Computed values

a-InZnO (In:Zn = 1:2), O atom (bonded to 3 In and 1 Zn; 3.62 Å from the defect) at an O vacancy (charge +2; the missing O was bonded to 2 In and 2 Zn; nearest metals Zn at 1.9 Å, In at 1.9 Å, Zn at 2.0 Å, In at 2.5 Å and Zn at 3.0 Å) by r2SCAN (remark: not checked against measurements; a learned potential made the glass; without the cell's charged background, about 0.2 eV higher per unit of positive charge; with the core hole its sign may differ) -> initial-state O 1s binding-energy shift (relative to its element's mean in the defect-free film) 0.06 eV, initial-state O 1s binding-energy shift (relative to the same atom without the defect) 0.01 eV
a-InZnO (In:Zn = 5:1), O atom (of a hydroxyl; neighbours Zn at 1.98 Å (which has 4 O), Zn at 2.12 Å (5 O), In at 2.21 Å (6 O); H at 1.026 Å; 1.03 Å from the defect) at interstitial H (charge +1; as a hydroxyl; nearest metals Zn at 2.5 Å, Zn at 2.5 Å, In at 2.7 Å, In at 2.7 Å and In at 2.8 Å) by r2SCAN with half a core hole (remark: such values missed their lab check; a learned potential made the glass) -> shift of the onset of the O K-edge absorption (relative to the same atom without the defect) 2.25 eV, shift of the centroid of the O K-edge absorption (relative to the same atom without the defect) 1.85 eV
bare Co(0001), surface Co atom (bonded to 9 Co, and to F of the adsorbate; level with the adsorbate-free surface's top heavy atom; one of 6 alike) beside the adsorbed product of the step WF5* → WF4* + F* (earlier: WF6 dissociates at its bond to F), coverage 1.19 per nm² by r2SCAN on r2SCAN+rVV10 geometries (remark: the product may have lower forms) -> Bader charge of Co (ground state) 0.22 e, Bader charge of Co (with the core hole, counting its charge) 0.07 e, local spin moment of Co (ground state) 1.95 μB, local spin moment of Co (with the core hole) 0.60 μB, range of the initial-state Co 2p3/2 shifts over the like atoms (highest less lowest) 0.11 eV
4H-SiC, C–vacancy complex (C_Si–V_Si), in its lowest form at each charge by HSE06 (remark: the spin is unsure; its two charges lie on unlike sites or axes; not checked against measurements) -> transition level above the valence band top at a hydrostatic volume change of -1.5% (0/-1) 1.439 eV, transition level above the valence band top at a hydrostatic volume change of +1.5% (0/-1) 1.455 eV, transition level above the valence band top at -2% biaxial strain in the (001) plane (0/-1) 1.352 eV, transition level above the valence band top at +2% biaxial strain in the (001) plane (0/-1) 1.375 eV, transition level above the valence band top at -1% strain under uniaxial stress along [100] in the most favourable orientation (0/-1) 1.380 eV, transition level above the valence band top at +1% strain under uniaxial stress along [100] in the most favourable orientation (0/-1) 1.429 eV
the reaction Ni(PF3)2* → Ni(PF3)* + PF3* on Al-terminated NiAl(100) by harmonic transition-state theory on r2SCAN+rVV10//rev-vdW-DF2 (remark: the same calculation in rev-vdW-DF2 missed its lab check on barriers; the barrier may be far too high, as the top wasn't joined to the reactant; no saddle, as the path falls straight to the products) -> log10 of the forward rate constant in s⁻¹ (200 °C) 4.5, log10 of the forward rate constant in s⁻¹ (300 °C) 6.0, log10 of the forward rate constant in s⁻¹ (400 °C) 7.0, log10 of the backward rate constant in s⁻¹ (300 °C, per site at unit coverages) -3.2
fragmentation of surface-bound Ru(CH2CHCHCH2)(CO)3 into surface-bound Ru(CO)3 and CH2CHCHCH2 on the (0001) face of ruthenium initially covered by 1.9 CH2CHCHCH2/nm², 1.59 nm² cell by harmonic transition-state theory on optB88-vdW//rev-vdW-DF2 (remark: the same calculation in rev-vdW-DF2 missed its lab check on clean surfaces' barriers; may be too fast, as any rise to the separated fragments isn't counted) -> log10 of the reaction probability per collision from the gas (300 °C, if the layer doesn't block it) 0.0
C on O's site with added H near the interface of amorphous Al2O3 on amorphous In3GaZn2O8, 5.3 Å into the amorphous In3GaZn2O8 from interface 1 by HSE06 (remark: one site in one model; includes a wider rearrangement of the stack; its depth differs with its charge; not checked against measurements) -> binding energy (positive if bound) relative to a free H atom (charge +4 before and after) -0.91 eV
GaN(10-10), with one NH2 on each top Ga and one H on each top N, after adsorbing 2.0 HCl per nm², 0.99 nm² cell by r2SCAN+rVV10 -> highest occupied level of the slab's upper half (relative to vacuum) -6.14 eV, lowest unoccupied level of the slab's upper half (relative to vacuum) -3.48 eV
polar orthorhombic (Pca21) HfO2 with Mg on 6.25% of the cation sites and compensating vacancies on 3.12% of the O sites, (111) film at 0% biaxial strain, one quasi-random Hf30Mg2O62 cell, uniform polarization reversal through the tetragonal structure by HSE06 on r2SCAN+rVV10 geometries (remark: not checked against measurements; the tetragonal structure is distorted) -> switching barrier 45.3 meV per formula unit
otherwise uncovered (110) surface of InP, reaction AsH3(g) + Cl* → AsH2* + HCl(g) (exchange with a surface group; the molecule's H atom bonds to the surface group's Cl atom, and the rest of the molecule stays on the surface) at a surface In atom, a neighbouring P bears H, 1.47 nm² cell by r2SCAN+rVV10 -> zero-point correction to the adsorption energy before reaction 0.06 eV, zero-point correction to the reaction energy (from the separated reactants to the separated products) -0.02 eV
ZnInGaO4 (space group R3m), Rh on In's site, ordered model, neutral, 1e20 defects/cm³, 300 K, relaxation-time approximation by HSE06 (partly with r2SCAN force constants) + T-matrix and Boltzmann transport (remark: the same calculation in r2SCAN missed its lab check; the real, disordered material conducts heat much less well) -> phonon frequency (below which 50% of the heat is carried) 1.8 THz, phonon mean free path (below which 50% of the heat is carried) 170 nm
cristobalite-like GeSe2 (space group I-42d), Li at an interstitial site by DD-RSH-CAM -> distance from the Li atom to its nearest neighbour, Se (charge +1) 2.55 Å
amorphous GeSe, reaction Ge-Se + NH3 → Ge-NH2 + H-Se of one molecule with one Ge-Se bond, at one 2.5 Å bond picked for a low transition state, with the attacked Ge bonded to 2 Se, and the leaving Se to 2 Ge at an angle of 93° to the bond, in the product by r2SCAN+rVV10 (remark: a learned potential made the glass; the attacked bond doesn't fully break) -> Bader charge of the attacked Ge 0.87 e, Bader charge of the leaving Se -0.21 e, Bader charge of the molecule's N -1.37 e, Bader charge of the transferred H -0.02 e
H2S-covered zinc-blende ZnS(110) (one molecule per topmost Zn, degree of dissociation into SH and H equal to 1/3), band of the rock of CH3 bonded to Si (mixed with the antisymmetric Si-C stretch of CH3 bonded to Si; the 3rd highest in wavenumber of 3 such; 2 modes per cell) at the reacting site after the step S-H* + SiMe3(NMe2) → S-SiMe3* + HNMe2, 1.2 nm² cell by PBEsol (remark: the product may have lower forms) -> harmonic wavenumber (intensity-weighted mean) 668 cm-1
Ta substituting for Al at the Σ5 (310)[001] symmetric tilt grain boundary in CsCl-type IrAl, one solute atom per 0.85 nm² by r2SCAN (remark: not checked against measurements) -> Rice-Wang change in the work of separation per solute atom (negative if embrittling) (solute at its most stable site on either fracture surface) 0.00 eV, change in the work of separation per area (solute at its most stable site on either fracture surface) 0.00 J/m², free-surface segregation energy from a substitutional site in bulk IrAl (negative if bound) (solute at its most stable site on either fracture surface) -1.69 eV
hydroxylated (101) face of α-cristobalite SiO2 with 4.9 OH nm⁻² present as single silanols, band of the O-H stretch of hydrogen-bonded OH bonded to Si (the higher in wavenumber of 2 such; one mode per cell) at the reacting site before the step In-O-H* + HfCl4 → In-O-HfCl3* + HCl (earlier: InMe3 binds at O-H and loses Me as CH4, then H2O replaces the grafted group's Me with OH, releasing CH4 (twice)), 1.6 nm² cell by PBEsol (remark: not checked against measurements) -> infrared intensity (per cell, field normal to the surface) 240 km/mol